Computed values

r²SCAN run on HfZr2TiN in No. 123 finished: size of the spin moment per titanium atom with spin-orbit interaction included = 1.07 μB
r²SCAN+rVV10 run on NaCl-type AmSb finished: size of the spin moment per americium atom with spin-orbit interaction included = 6.12 μB